DFT results

ωB97M-V//r2SCAN+rVV10 gives AlCl₃ on bare silicon(111), (2×2) with adatoms and rest atoms (associative (non-dissociative) adsorption at 0.65 nm⁻²) (remark: the same calculation in r2SCAN+rVV10 missed its lab check; counts from the monomer, though the vapour can be largely dimers) an adsorption energy, negative when adsorption is favourable of -2.09 eV.
rev-vdW-DF2//r2SCAN+rVV10 gives CH₄ adsorbed on amorphous SiO₂ with 2.1 OSiMe3 and 2.1 OH per nm² (associative (non-dissociative) adsorption at 0.69 nm⁻²) (remark: not checked against measurements; one small patch, and a learned potential made the glass; the surface is metastable, as it has a lower form) an adsorption energy, negative when adsorption is favourable of -0.19 eV.